DFT results

r²SCAN on HSE06 geometries predicts that a complex of P incorporated on the C sublattice and vanadium incorporated on the Si sublattice in 4H-SiC (4H polytype, charge +1, spin 1/2, on the quasi-cubic site of C and the quasi-cubic site of Si, about Cs symmetry, nucleus: V with 4 C at 1.89 to 2.40 Å, 1 P at 2.31 Å and 1 Si at 2.63 Å, part of the defect and with the most spin) (remark: transition-metal guests' couplings missed their lab check; the orbital term is left out, and may be large) has a ⁵¹V isotropic HFCC of -35.5 MHz and a b(⁵¹V) (A<sub>∥</sub> = a + 2b) of -76.6 MHz.